Simulation summary

1. baddeleyite-type HfO2, In-for-Hf substitution (InHf), charge +1, spin 1, about C1 symmetry, nucleus: O with 2 Hf at 2.07 to 2.10 Å and 1 In at 2.08 Å, 2.77 Å from the atom with the most spin: PBEsol on HSE06 geometries (remark: a lower, rearranged state exists) isotropic part of the ¹⁷O hyperfine tensor -3.87 MHz, anisotropic ¹⁷O hyperfine coupling constant b (A∥ = a + 2b) -4.83 MHz, CQ(¹⁷O) -1.88 MHz, spin density integrated over the atom's Voronoi cell 0.109 electrons
2. alpha-quartz SiO2 (P3221), B on Si's site, charge +1, spin 1, about C2 symmetry, nucleus: O with 2 Si at 1.60 to 1.62 Å, 3.49 Å from the atom with the most spin, mean of 2 alike: PBEsol on HSE06 geometries (remark: a lower, rearranged state exists; HSE06, which gave the structure, may spread the hole too far) isotropic part of the ¹⁷O hyperfine tensor -2.45 MHz, anisotropic ¹⁷O hyperfine coupling constant b (A∥ = a + 2b) -3.38 MHz, CQ(¹⁷O) -4.94 MHz, spin density integrated over the atom's Voronoi cell 0.041 electrons